Simulation summary

B2 O6 Ra1 Ti1 (R-3m, rhombohedral) | r²SCAN | Ti 3d electron count per atom (filled states) 1.9 | normalized first moment of the occupied Ti 3d projected density of states about the VBM -4.17 eV | B 2p electron count per atom (filled states) 1.0 | normalized first moment of the occupied B 2p projected density of states about the VBM -4.90 eV | O 2p electron count per atom (filled states) 5.0 | normalized first moment of the occupied O 2p projected density of states about the VBM -3.20 eV
Ag1 Fe1 Pt6 (P4/mmm, tetragonal) | r²SCAN | lightness (L*) 88 | a* (CIELAB colour) -1 | CIELAB b* 1 | CIELAB chroma C* 2
FrKSb3 (Fmmm) | r2SCAN+rVV10 | Fermi-level density of states 0.032 per eV per atom
As1 Pd5 Zn2 (Pbam, orthorhombic) | r²SCAN | enthalpy of formation -0.48 eV per atom
ordered Mg0.5Hg0.5S (Pmc21, orthorhombic) | r2SCAN shifted to the HSE06 gap | zero-frequency electronic refractive index 2.32 | ion-clamped dielectric constant 5.38 | index of refraction n for 589 nm light 2.54 | birefringence in the long-wavelength limit 0.014 | optical anisotropy Δn (589 nm) 0.068 | energy at which direct absorption first reaches 1 per micrometre 2.26 eV
manganese selenate (Cmcm, orthorhombic) | r2SCAN+U | AFM–PM transition temperature TN 26 K | T_ord (mean field) 35 K | TCW -52 K | bandwidth of spin-wave excitations 5.1 meV | maximum magnon velocity 2.6 km/s | magnon velocity (minimum) 0.53 km/s [experiment: Néel temperature = 20.5 K (α, NiSO4 type)]
In1 Mg4 Sn1 (P4/mmm, tetragonal) | r²SCAN (remark: metallic, and in good metals electrons carry most of the heat) | Pugh's ductility index (B/G) 1.65 | longitudinal speed of sound 4.66 km/s | vt 2.70 km/s | Debye-averaged speed of sound 2.99 km/s | characteristic Debye temperature Θ 301 K | minimum lattice thermal conductivity 0.64 W m-1 K-1
Ag2 Au1 Ga1 Y4 (R-3m, rhombohedral) | r²SCAN | stiffness matrix element C11 121 GPa | stiffness matrix element C12 58.8 GPa | stiffness matrix element C13 53.5 GPa | stiffness matrix element C33 126 GPa | stiffness matrix element C44 29.0 GPa | stiffness matrix element C14 -8.9 GPa
Mg5In (Cm) | r²SCAN | ratio of absorption cross-section to particle volume for a small sphere suspended in water at wavelengths of 400 to 700 nm 4.7 μm²/μm³ | ratio of absorption cross-section to particle volume for a small sphere suspended in water at wavelengths of 700 to 1350 nm 1.2 μm²/μm³
Ce1 Nb1 O5 Tl1 (C2/c, monoclinic) | r²SCAN | average net Bader charge per Tl atom 0.80 e | average net Bader charge per Ce atom 2.44 e | average net Bader charge per Nb atom 2.70 e | average net Bader charge per O atom -1.19 e
C13H12BrF3O2 (P21, monoclinic) | r2SCAN+rVV10 | C 2p electron count per atom (filled states) 2.7 | normalized first moment of the occupied C 2p projected density of states about the VBM -5.12 eV | H 1s electron count per atom (filled states) 0.6 | normalized first moment of the occupied H 1s projected density of states about the VBM -5.69 eV | O 2p electron count per atom (filled states) 4.6 | normalized first moment of the occupied O 2p projected density of states about the VBM -4.16 eV
Hg2NbCl5 (I4mm) | r2SCAN+rVV10 | free-carrier plasma frequency 2.36 eV | rms electron group velocity at EF 4.89 ×10⁵ m/s | ρλ 64.5 ×10⁻¹⁶ Ω m² | minimum unscreened plasma frequency 1.07 eV | maximum Drude plasma frequency 3.79 eV | resistivity scaling figure of merit ρλ for the best axis 39.4 ×10⁻¹⁶ Ω m²